Calculated properties

Crystal, System, Method, Remark, log10 of the backward rate constant in site⁻¹ s⁻¹ at 300 °C and unit coverages
Si₂H₆* + Br* → SiH₃SiH₂* + HBr* on Si-terminated NbSi₂(101̄2) with a Br precoverage of 6.5 per nm², 1.53 nm² of surface per periodic cell, harmonic transition-state theory on optB88-vdW//rev-vdW-DF2, "the same calculation in rev-vdW-DF2 missed its lab check on clean surfaces' barriers; the surface itself rearranges; the layer rearranges into a higher form than its reference, and a lower one may exist; an adsorbed state may be short-lived; the barrier may be too high, as the path starts above the reactants' lowest state", -2.4